Calculations on Al3GaNiY (space group Cmcm) with DFT-r2SCAN yield a DOS(EF) of 0.32 per eV per atom.
With DFT-r2SCAN, we obtain for GaGe3Y4 (space group Pmm2) a DOS(EF) of 0.52 per eV per atom.
Calculations on Ca2GePt3 (space group R-3m) with DFT-r2SCAN yield a DOS(EF) of 0.45 per eV per atom.
Calculations on Al3GaLa2Pd4 (space group P-4m2) with DFT-r2SCAN yield a DOS(EF) of 0.68 per eV per atom.
With DFT-r2SCAN, we obtain for Zr2AgAl3 (space group R-3m) a DOS(EF) of 0.50 per eV per atom.
With r²SCAN+rVV10, we obtain for Y6As2TeSe3 (space group C2/m) a DOS(EF) of 0.32 per eV per atom.
Calculations on Ba6Br2I3P (space group C2/m) with r²SCAN+rVV10 yield a DOS(EF) of 0.50 per eV per atom.
Calculations on Pd4TaV (space group Pmmm) with DFT-r2SCAN yield a DOS(EF) of 0.60 per eV per atom.
With DFT-r2SCAN, we obtain for Ga6LaZn (space group P4/mmm) a DOS(EF) of 0.29 per eV per atom.
Calculations on Ni2Y2Zn15 (space group R-3m) with DFT-r2SCAN yield a DOS(EF) of 0.45 per eV per atom.
Calculations on AlGe2Sc2 (space group C2/m) with DFT-r2SCAN yield a DOS(EF) of 0.33 per eV per atom.
Calculations on Ba6Rh2PdAg (space group R3) with DFT-r2SCAN yield a DOS(EF) of 0.68 per eV per atom.
With DFT-r2SCAN, we obtain for GaMg3Sc4 (space group P4/mmm) a DOS(EF) of 0.71 per eV per atom.
Calculations on CInNSc3 (space group P-3m1) with DFT-r2SCAN yield a DOS(EF) of 0.47 per eV per atom.
With DFT-r2SCAN, we obtain for OSn2Sr2Y2 (space group I4/mmm) a DOS(EF) of 0.062 per eV per atom.
Calculations on Mg5Pd2Sn4 (space group Pbam) with DFT-r2SCAN yield a DOS(EF) of 0.29 per eV per atom.
With DFT-r2SCAN, we obtain for Zn3Ga2Al3 (space group Cmcm) a DOS(EF) of 0.32 per eV per atom.
With DFT-r2SCAN, we obtain for Ag3Cu2 (space group C2/m) a DOS(EF) of 0.28 per eV per atom.
Calculations on CaIr6Si4 (space group P-6m2) with DFT-r2SCAN yield a DOS(EF) of 0.28 per eV per atom.
Calculations on As2HfRh7 (space group I4/mmm) with DFT-r2SCAN yield a DOS(EF) of 0.65 per eV per atom.
With DFT-r2SCAN, we obtain for Cu4Ni3Zn (space group C2/m) a DOS(EF) of 0.47 per eV per atom.
Calculations on HfNiRu2B (space group P4/mmm) with DFT-r2SCAN yield a DOS(EF) of 0.23 per eV per atom.
Calculations on C2NNb4Sn (space group P-6m2) with DFT-r2SCAN yield a DOS(EF) of 0.37 per eV per atom.
Calculations on O8Pd6Sc (space group Fm-3m) with DFT-r2SCAN yield a DOS(EF) of 0.54 per eV per atom.